{"formula": "wurtzite ZnO alloyed with Cd at 41.7% of the cation sites", "case": "unstressed single-domain crystal, disorder represented by a single Zn28Cd20O48 quasirandom cell", "xc": "hybrid DFT (HSE06)", "remark": "not checked against measurements", "elastic stiffness C11 [GPa]": 174, "elastic stiffness C12 [GPa]": 108, "elastic stiffness C13 [GPa]": 97, "elastic stiffness C33 [GPa]": 169, "elastic stiffness C44 [GPa]": 32}
{"formula": "Hf0.5Zr0.5O2:(La,W) in the polar Pca2₁ phase, on 12.5% and 6.25% of cation sites respectively", "case": "fully relaxed, one Hf13Zr13La4W2O64 special quasirandom structure (SQS), single-domain, x_1 along the long axis and x_3 along P, with P referenced to fluorite", "xc": "r2SCAN+rVV10", "remark": "not checked against measurements", "elastic stiffness C11 [GPa]": 276, "elastic stiffness C22 [GPa]": 336, "elastic stiffness C33 [GPa]": 335, "elastic stiffness C23 [GPa]": 129, "elastic stiffness C13 [GPa]": 92, "elastic stiffness C12 [GPa]": 119}